DFT results

Calculations on the neutral Al vacancy (V_Al) in ordered In0.5Al0.5As0.5Sb0.5 [R3m] (28-atom supercell) with r²SCAN yield a DOS within ~0.4 eV of E_F of 0.352 states/eV per atom. With rSCAN, we obtain for ordered TaWGe1.5Si2.5 [Pm] a DOS within ~0.4 eV of E_F of 0.242 states/eV per atom. Calculations on a neutral H interstitial defect (H_i) in NaAlSi [P4/nmm] (24-atom supercell) with GGA-PBEsol (remark: doubtful: the average over energy may be far from the value at the Fermi level itself, and can even change the other way) yield a DOS within ~0.4 eV of E_F of 0.175 states/eV per atom. Calculations on Bi on the Si site (Bi_Si) (site 2 of 5) in ordered Si2.5Ge0.5C2 [Cm] (1-in-15 replacement) with GGA-PBE yield a DOS within ~0.4 eV of E_F of 0.150 states/eV per atom. Calculations on Ga on the Sn site (Ga_Sn) in hexagonal Mn3Sn (1-in-6 replacement) with GGA-PBEsol yield a DOS within ~0.4 eV of E_F of 1.342 states/eV per atom, a spin polarization near E_F of 31.32 %, a cell spin magnetic moment of 29.54 μB and a highest spin magnetic moment among all atomic sites of 1.681 μB. Calculations on orthorhombic silver(II) fluoride with LDA yield a DOS within ~0.4 eV of E_F of 0.552 states/eV per atom. With GGA-PBEsol, we obtain for Sr on the Ba site (Sr_Ba) in BaPtSi3 [I4mm] (1-in-5 replacement) a DOS within ~0.4 eV of E_F of 0.315 states/eV per atom. Calculations on the neutral Si vacancy (V_Si) (site 4 of 5) in ordered WGe0.25Si1.75 [Amm2] (24-atom supercell) with GGA-PBE yield a DOS within ~0.4 eV of E_F of 0.343 states/eV per atom. With GGA-PBEsol, we obtain for TiZrN2 [P4/mmm] a DOS within ~0.4 eV of E_F of 0.402 states/eV per atom. With LDA, we obtain for NbWAl10 [P312] (remark: doubtful) a DOS within ~0.4 eV of E_F of 0.298 states/eV per atom. Calculations on the neutral Cu vacancy (V_Cu) (next to 4 Al and 8 Cu) in Cu3Al [Pmmm] (32-atom supercell) with r²SCAN yield a DOS within ~0.4 eV of E_F of 0.278 states/eV per atom. With r²SCAN+SOC, we obtain for the neutral N vacancy (V_N) (site 6 of 6) in ordered W0.375Mo0.625N [Cm] (32-atom supercell) a DOS within ~0.4 eV of E_F of 0.374 states/eV per atom.